Simulation summary

| Formula | Space group | System | Theory | Remark | Result |
|---|---|---|---|---|---|
| wurtzite AlN | P6_3mc, no. 186 | Y_{Al}-H_{i}, charge 0, spin 1/2, about Cs symmetry, nucleus: Al with 4 N at 1.87 to 1.89 Å, 4.08 Å from the atom with the most spin | HSE06 | this charge is never the stable one; the isotropic part lacks core polarization | ²⁷Al principal hyperfine constant A_ii (smallest in magnitude) 13.2 MHz; principal ²⁷Al hyperfine coupling of second-largest magnitude 13.2 MHz; largest-magnitude principal value of the ²⁷Al hyperfine tensor 17.7 MHz |
| bilayer of ZrSSe (Se-Zr-S from the bottom) on GaSe in AbbA AbC stacking | - | stacking sequence read from the bottom up, capital letters denote anions, lattice-matched by strain | rev-vdW-DF2 | not checked against measurements | potential step (top vacuum minus bottom vacuum) -110.9 mV |
| anatase TiO2(001) hydroxylated to 4.7 terminal OH groups/nm² | - | surface Ti atom (bonded to 6 O; 1.5 Å below the adsorbate-free surface's top heavy atom) beside intact adsorbed SiF4, surface coverage 0.78 nm⁻² | r2SCAN ΔSCF on r2SCAN+rVV10 geometries | its lab check passed, but had no case like this; the real surface's full reconstruction is left out; less sure for a transition metal in a compound | Ti 2p3/2 binding energy shift relative to the substrate peak -0.05 eV; initial-state component of the Ti 2p3/2 binding energy shift with respect to the substrate line -0.34 eV; core-hole screening contribution to the Ti 2p3/2 BE shift relative to the substrate signal 0.29 eV |
| amorphous ternary oxide containing indium and gallium in a mole ratio of 3 to 1 | - | O atom (bonded to 4 In; to 3 In without the defect; 2.83 Å from the defect) at an O vacancy (charge 0; the missing O was bonded to 3 In and 1 Ga; nearest metals In at 1.5 Å, In at 2.4 Å, Ga at 2.5 Å, In at 2.6 Å and In at 2.8 Å) | r2SCAN | such values missed their lab check; a learned potential made the glass; it may ionize in a larger cell; includes a lasting rearrangement of the glass | ¹⁷O NMR quadrupolar coupling parameter C_Q 2.44 MHz; electric-field-gradient (EFG) asymmetry η 0.67 |
| amorphous ternary oxide containing indium and zinc in a mole ratio of 1 to 2 | - | In atom (with a share of the trapped electrons; neighbours O at 2.11, 2.16 and 2.39 Å; nearest metal In at 3.10 Å; 3.88 Å from the defect) at an O vacancy holding one H (charge -1; as H on metal; the missing O was bonded to 2 In and 2 Zn; nearest metals Zn at 1.9 Å, In at 2.1 Å, Zn at 2.4 Å, In at 2.5 Å and Zn at 2.9 Å) | r2SCAN ΔSCF | not checked against measurements; a learned potential made the glass; it may ionize in a larger cell; metals trap two of the electrons, and in HSE06 such forms are almost never as stable as charge +1; includes a lasting rearrangement of the glass; without the cell's charged background, about 0.2 eV higher per unit of positive charge | ΔE_B(In 3d) with respect to the pristine-film In average -0.61 eV |
| free-standing (0001) film of 6 cation layers cut from hexagonal (P-3m1) La2O3 | - | indexed on a 3.9 × 3.9 × 6.1 Å cell, 2×2 cell, bare, doped with 2 N for O and 1 O vacancy per 53 Å² cell, dopants in the outermost cation layer | PBEsol on r2SCAN+rVV10 geometries | the same calculation in r2SCAN+rVV10 missed its lab check | dopant segregation energy with respect to the film centre (negative if favourable) -0.258 eV per N |
| the aqueous cleavage of the Si-O bond of Si(OSiH3)(OH)F-OSiH3 (a cluster model of SiO2) by HO2⁻ (keeping its O-O bond) | - | 3 further explicit waters, etchant at 1 mol/L, associative path | PBE0-D3(BJ)/SMD//B3LYP-D4 | this method missed its lab check | Gibbs free energy of the reactant complex relative to the separated reactants at 25 °C -28.5 kJ/mol; relative Gibbs energy of TS1 (Si-O formation, 25 °C, separated reactants taken as zero) 15.6 kJ/mol; free energy of the adduct intermediate relative to the isolated reactants at 25 °C -15.4 kJ/mol; G(TS2) − G(separated reactants) for the Si–O bond-breaking step at 25 °C 38.3 kJ/mol; relative Gibbs energy of the post-reaction complex (25 °C, separated reactants as zero) 0.8 kJ/mol |
| wurtzite GaN | - | Pd_{Ga}, neutral charge state, spin moment 3 μ_B, defect density 1×10²⁰ cm⁻³, orientationally averaged | r2SCAN + T-matrix and Boltzmann transport | this method missed its lab check; leaves out scattering by the defect's spin or reorientation | phonon thermal conductivity at 300 K with mean free paths limited to 20 nm by boundary scattering 16.8 W/(m K); phonon thermal conductivity at 300 K with mean free paths limited to 100 nm by boundary scattering 36.7 W/(m K); phonon thermal conductivity at 300 K with mean free paths limited to 1000 nm by boundary scattering 68.7 W/(m K) |
| extra O atom at an interstitial site near the amorphous HfO2/amorphous InGaZn4O7 interface | - | amorphous HfO2 layer, 0.1 Å away from interface 2, bonded to 1 oxygen when the charge is +2, and to 2 hafnium and 1 indium when it is -2 | HSE06 | one site in one model; one charge is only metastable; the defect moves or rebonds away from this site; its depth differs with its charge; this method missed its lab check | (0/-1) charge transition level above the a-InGaZn4O7 VBM 2.59 eV; thermodynamic transition level (0/-1), energy below the conduction band minimum of amorphous InGaZn4O7 -0.11 eV; (0/-1) charge transition level above the a-HfO2 VBM 2.60 eV; thermodynamic transition level (0/-1), energy below the conduction band minimum of amorphous HfO2 2.95 eV |
| bixbyite O3Y2 | - | Al_{Y}-F_{O}, charge 0, C1 symmetry, local vibrational mode: the 2nd highest of 2, mostly of atoms other than the defect's Al and F | HSE06 at r2SCAN's lattice | its lab check passed, but had no case like this; may lie within the host's longitudinal optical band | harmonic wavenumber 634 1/cm |
| cubic AsB | F-43m, no. 216 | Zr_{i}, ground-state configuration along the migration path | DD-r2SCAN | not checked against measurements | lowest principal value of the force dipole tensor at defect charge q = 0 (positive when it dilates the crystal) 13.1 eV; median of the three elastic dipole tensor eigenvalues for the defect with charge 0 (positive when the crystal tends to expand) 13.1 eV; P_1 in the 0 charge state (elastic dipole principal values ordered P_1 ≥ P_2 ≥ P_3, positive for dilatation of the crystal) 53.9 eV |
| reaction Rh(CH2CHCHCH2)(Cp)* + O* → Rh(Cp)* + CH2CHCHCH2O* on Rh(111) | - | - | harmonic transition-state theory on optB88-vdW//rev-vdW-DF2 | the same calculation in rev-vdW-DF2 missed its lab check on barriers; an adsorbate's ring lies on the surface, and has nearly left its metal; DFT didn't follow the whole path | log10 of the site-normalized forward rate constant in s⁻¹ at unit coverages, 200 °C -10.0; log10 of the site-normalized forward rate constant in s⁻¹ at unit coverages, 300 °C -6.1; log10 of the site-normalized forward rate constant in s⁻¹ at unit coverages, 400 °C -3.3 |
| beta-N4Si3 | - | Ta_{i}, net magnetization 2 μB (q = +3), 3 μB (q = +2) | r2SCAN | this method missed its lab check | (+3/+2) triple donor level above the valence band 0.08 eV; (+3/+2) triple donor level below the conduction band 4.91 eV |
| the reaction CHCC* → CCC* + H* on Al/Ru-terminated RuAl(110) | - | - | RPBE//rev-vdW-DF2 | not checked against measurements | ΔE of reaction with adsorbates at infinite separation 0.24 eV |
| the gas-phase dissociative ionization e⁻ + ZrF4(C2H4) → ZrF4⁺ + C2H4 + 2 e⁻ | - | - | CCSD(T)//ωB97X-D3(BJ) | not checked against measurements | thermochemical threshold at 0 K 14.44 eV |
| bare Ir(111) surface | - | band of the symmetric C-H stretch of CH2 bonded to C and Zn (one mode per cell) at the reacting site before the step ZnEt* → Zn* + Et* (earlier: ZnEt2 dissociates at its bond to Et), simulation cell of 1.0 nm² | PBEsol | not checked against measurements | infrared intensity per cell for polarization perpendicular to the surface 0.9 km/mol |
| diamond-cubic Ge | Fd-3m | interstitial Zn, at the measured lattice, charge +1, spin 1/2, about Td symmetry, nucleus: Ge with 4 Ge at 2.44 to 2.45 Å, 5.02 Å from the atom with the most spin, mean of 4 alike | r2SCAN on HSE06 geometries | probably depends on the cell's size; the isotropic part lacks core polarization | ⁷³Ge isotropic HF parameter a -34.0 MHz; ⁷³Ge anisotropic hf coupling A_aniso (A∥ = A_iso + 2A_aniso) -2.88 MHz |
| gas-phase dissociation Sn(hmds)(OH) → Sn(hmds) + OH | - | hmds: bis(trimethylsilyl)amido | r2SCAN-D4//ωB97X-D3(BJ) | not checked against measurements | bond cleavage energy at 0 K 3.95 eV |
| Ni at the Σ7 (321)[-111] symmetric tilt grain boundary in fcc Cu | - | substituting for Cu, 4.18 solute atoms per nm² | r2SCAN + Landauer transport | this method missed its lab check on pure metals' clean boundaries; the solute hardly binds there; the solute's site lies off the boundary plane; may not be converged | Δγ_GB (specific resistance change from the clean GB) 0.066 fΩ m²; area-normalized resistance 0.223 fΩ m²; mean electron reflection probability 20.3 %; Landauer conductance divided by cross-sectional area 0.9120 ×10¹⁵ S/m² |
| 180° domain wall on (010) in ferroelectric orthorhombic Pca2_1 HfO2 with Zr substituted for Hf at the wall | - | tetragonal-preserving, in-register wall, -2% biaxial strain normal to the polar direction, q=0, defect at (0, 0, 0) in non-polar parent coordinates, wall area per defect 52 Å², wall migration with each O confined to its cation tetrahedron | r2SCAN on r2SCAN+rVV10 geometries | not checked against measurements | barrier to the wall stepping through the defect in the more favorable direction 0.141 eV; E_a for the wall step through the defect, harder direction 0.184 eV; overall activation energy for the domain wall to cross the defect, easier direction 0.228 eV; overall activation energy for the domain wall to cross the defect, harder direction 0.233 eV; E_b of the pristine domain wall (same wall area) 0.190 eV |
| a-In–Ga–Zn–O with cation ratio In:Ga:Zn = 10:1:1 | - | In atom (neighbours O at 2.10, 2.14, 2.14 and 2.21 Å; H at 1.80 Å; nearest metal In at 3.32 Å; 1.8 Å from the defect) at an O vacancy with one H 3.1 Å away (charge -1; as H on metal; the missing O was bonded to 4 In; the metals nearest to the vacant site are In at 1.7 Å, In at 1.9 Å, In at 2.2 Å, In at 3.1 Å and In at 3.7 Å) | r2SCAN | such values missed their lab check, which had only other elements; a learned potential made the glass; it may ionize in a larger cell; metals trap two of the electrons, and in HSE06 such forms are almost never as stable as charge +1 | ¹¹⁵In C_Q -155 MHz; electric-field-gradient (EFG) asymmetry η 0.77 |
| reaction Ti(CH2)(CH3)Cp2* → Ti(CH3)Cp2* + CH2* on Si-terminated C49-TiSi2(021) (axes a < c < b) | - | - | optB88-vdW//rev-vdW-DF2 | this method puts whole depositions too far uphill | ΔE of reaction with adsorbates at infinite separation 0.33 eV |
| corundum (Al2O3) | - | C_{Al}-Zr_{Al}, energetically preferred configuration in each charge state | r2SCAN | not checked against measurements | charge-state +2 relaxation volume, Fermi level pinned to the valence band edge 13.9 Å3; defect relaxation volume in charge state +2 at E_F = E_CBM 29.8 Å3; linear strain dependence of the formation energy under in-plane biaxial tension on (001), defect charge +2, Fermi level pinned at the valence band edge -118 meV/%; first derivative of the defect formation energy with respect to tensile strain, [100] uniaxial stress, q = +2, Fermi level pinned at the top of the valence band -41 meV/% |
| BSG oxide with a 4:15 B-to-Si atomic ratio (simulation cell Si30B8O72) | - | reaction Si-O + HCl → Si-Cl + H-O of one molecule with one Si-O bond, TS structure for a 1.61 Å scissile bond chosen as representative, where the attacked silicon has 4 O ligands and the leaving oxygen binds 2 Si at 144° to the bond | r2SCAN+rVV10 | the glass is a bond-switching model | Si–O distance (attacked atom to leaving atom) 1.95 angstrom; Si(attacked)–Cl(molecule) distance 2.24 angstrom; distance of the transferred hydrogen atom from the molecule's chlorine atom 2.41 angstrom; d(O_leaving–H_transferred) 0.98 angstrom |
| the gas-phase dissociative ionization e⁻ + Zr(SiMe3)(OMe)3 → Zr(SiMe3)(OMe)2⁺ (rearranged) + OCH3 + 2 e⁻ | - | - | PBE0-D3(BJ)//ωB97X-D3(BJ) | not checked against measurements | thermochemical threshold at 0 K 10.30 eV |
| bare monoclinic HfO2(001) | - | surface Hf atom (bonded to 5 O, and to N of the adsorbate; 0.8 Å below the adsorbate-free surface's top heavy atom) beside intact adsorbed N2H4, coverage 0.95 per nm² | r2SCAN ΔSCF on r2SCAN+rVV10 geometries | its lab check passed, but had no case like this; the surface is metastable, as it has a lower form; less sure for a transition metal in a compound | Hf 4f7/2 binding energy shift relative to the substrate peak 0.15 eV; initial-state component of the Hf 4f7/2 binding energy shift with respect to the substrate line -0.01 eV; core-hole screening contribution to the Hf 4f7/2 BE shift relative to the substrate signal 0.16 eV |
| WOF(OH)4²⁻ ion in water solution | - | six-coordinate octahedral, total spin 1/2 | ωB97M-V/SMD//B3LYP-D4 with no outer waters | - | HOMO energy -6.789 eV; ε_LUMO (orbital may be diffuse) 0.986 eV; solvation energy from a continuum solvent model -915.1 kJ/mol; electric dipole moment μ (centre-of-mass origin) 3.01 D |
| amorphous In-Ga-Zn oxide (In:Ga:Zn = 1:1:2) | - | O atom (of those within 4 Å) whose 1s level changes most at an O vacancy (charge +2) | r2SCAN | such values missed their lab check; a learned potential made the glass; some sites aren't minima in HSE06; most sites include a lasting rearrangement of the glass | average magnitude of C_Q = e²qQ/h for ¹⁷O over the 3 sites with a bonding environment of 2 In and 2 Zn 2.48 MHz; mean ¹⁷O abs(C_Q), 3 sites bonded to 1 In, 1 Ga and 1 Zn 5.28 MHz |
| the reaction MoO2Br2* → MoO2Br* + Br* on Si-terminated tetragonal MoSi2(112) precovered with 4.0 N(CH3)2 per nm² | - | 1.24 nm² cell | r2SCAN+rVV10//rev-vdW-DF2 | the same calculation in rev-vdW-DF2 missed its lab check on clean surfaces' barriers; the surface itself rearranges; the saddle has no imaginary mode on a rigid slab | activation barrier relative to the adsorbed reactant 0.35 eV |
| amorphous ternary oxide containing gallium and zinc in a mole ratio of 1 to 1 | - | O atom (bonded to 1 Ga and 2 Zn at 1.83 to 1.92 Å), pristine, quenched model 7 | r2SCAN with semicore states | such values missed their lab check; a learned potential made the glass | ¹⁷O NMR quadrupolar coupling parameter C_Q 5.20 MHz |
| hydroxylated (101) face of α-cristobalite SiO2 with 4.9 OH nm⁻² present as single silanols | - | band of the O-H stretch of hydrogen-bonded OH bonded to Si (the higher in wavenumber of 2 such; one mode per cell) at the reacting site after the step Ru(chd)(CO)3 → Ru(chd)(CO)2* + CO (chd = 1,3-cyclohexadiene), simulation cell of 1.6 nm² | rev-vdW-DF2 | not checked against measurements; the product may have lower forms | infrared intensity per cell for polarization perpendicular to the surface 68 km/mol |
| gaseous Cr(C2H4)(CO)4⁻ | - | doublet, anion of: tetracarbonyl(ethylene)chromium | ωB97X-D3(BJ) | - | Hirshfeld charge on Cr 0.18 e; ethylene ligand charge (Hirshfeld) -0.27 e; minimum Hirshfeld charge on a single CO ligand -0.26 e; most positive carbonyl ligand charge (Hirshfeld) -0.20 e; Hirshfeld spin population on the Cr atom 0.38; Hirshfeld spin population on the coordinated ethylene 0.20 |